Simulation summary

Pb4SnS5 (C2/m, no. 12), neutral Pb vacancy (site 1 of 2), 30-atom cell by rVV10 → mean radial displacement of the defect's first coordination shell (positive outward) 0.112 Å, maximum change in position of a host atom 0.364 Å
Pd3Cu (P63/mmc, no. 194), (0001) slab, 6.7 Å film by HSE06 hybrid DFT (remark: doubtful: the k-mesh, or the interpolation on it, may be too coarse) → workfunction 5.15 eV